- K3Mn2H2Cl5 (Immm): r2SCANh magnetic moment per atom 0.00 μB per atom